Calculated properties

Q: What does HSE06 on r2SCAN geometries give for an extra Ir atom in amorphous Si4O5N2 (charge +3, Fermi level at mid-gap, mean over cells' lowest sites) (remark: not checked against measurements; a learned potential made the glass)?
A: The solution energy (against a free Ir atom) is 2.10 eV.

Q: What does r²SCAN give for S at a vacancy trap on the Si sublattice of Ni$_{3}$Si [Pm$\bar{3}$m, cubic] (S coordination: 12 Ni, incl. E$_{f}$(V_Si) vs. elemental Si, S source: S$_{2}$ gas) (remark: not checked against measurements)?
A: The solution energy (without zero-point energy) is 1.86 eV and the solution energy (with zero-point energy) is 1.86 eV.

Q: What does r²SCAN give for titanium interstitial in amorphous TiB$_{2}$ (initially placed in the largest voids and relaxed, averaged over sites) (remark: not checked against measurements; a learned potential made the glass; the glass settled further at some sites)?
A: The solution energy (against bulk Ti) is -1.57 eV.

Q: What does DD-PBE0 on r2SCAN geometries give for an extra Sr atom in amorphous HfO2 (charge +2, Fermi level at mid-gap, mean over cells' lowest sites) (remark: not checked against measurements; a learned potential made the glass; the glass settled further in some cells)?
A: The solution energy (against a free Sr atom) is -5.08 eV.

Task: estimate the HSE06 on r2SCAN geometries result for indium interstitial in amorphous Ta$_{3}$N$_{5}$ (charge q = +1, E$_{F}$ − E$_{VBM}$ = E$_{g}$/2, mean of the per-cell minimum-energy sites) (remark: not checked against measurements; a learned potential made the glass; charge or spin leaves the guest in some cells).
Answer: solution energy (against a free In atom) -2.61 eV

Q: What does PBEsol on r2SCAN geometries give for rhodium interstitial in amorphous CaMgSi$_{2}$O$_{6}$ (charge q = +3, E$_{F}$ − E$_{VBM}$ = E$_{g}$/2, mean of the per-cell minimum-energy sites) (remark: not checked against measurements; a learned potential made the glass)?
A: The solution energy (against bulk Rh) is 4.05 eV and the solution energy (against a free Rh atom) is -2.62 eV.

Task: estimate the r²SCAN result for Sb at the Cu position (Sb$_\text{Cu}$) in Al$_{2}$Cu [I4/mcm, tetragonal] (chemical potentials bounded by the elemental phases or spontaneous vacancy formation, competing compounds not considered) (remark: not checked against measurements).
Answer: solution energy (Cu-rich, Sb from bulk Sb) 2.57 eV and solution energy (Al-rich, Sb from bulk Sb) 2.09 eV

Task: estimate the PBE0-D3(BJ) on r2SCAN+rVV10 geometries result for one Kr atom in MgAl$_{2}$O$_{4}$ with an amorphous structure (most favorable site in one cell, center to nearest glass atom 0.26 Å before insertion, shortest contact after insertion 2.60 Å for Kr–Mg) (remark: not checked against measurements; a learned potential made the glass; bonds of the glass change).
Answer: solution energy (from the free gas, negative if bound) 2.52 eV